Simulation summary

1. amorphous InGaZn4O7 capped with amorphous Al2O3, O vacancy with added N (charge +1; 5.3 Å into the amorphous Al2O3 from the interface; nearest its centre are N at 0.0 Å, O at 1.5 Å and Al at 1.9 Å) in a stack: PBEsol on HSE06 geometries (remark: atoms' shifts narrowly missed their lab check; one small model of the interface) defect-induced O 1s BE shift in the initial-state approximation (one atom, 1.5 Å from the defect center) 2.52 eV, defect-induced chemical shift of the aluminum 2p binding energy (initial state, one atom, lower-valued of 2 environments at 1.9 Å from the defect centre) 0.18 eV, initial-state Al 2p core-level shift (CLS) in binding energy due to the defect for a single atom at 1.9 Å from its centre (higher in value of 2 inequivalent sites there) 0.47 eV, defect-induced Al 2p BE shift in the initial-state approximation (one atom, 2.0 Å from the defect center) 0.03 eV, defect-induced O 1s BE shift in the initial-state approximation (one atom, 2.6 Å from the defect center) 0.18 eV, defect-induced Al 2p BE shift in the initial-state approximation (one atom, 2.7 Å from the defect center) 0.27 eV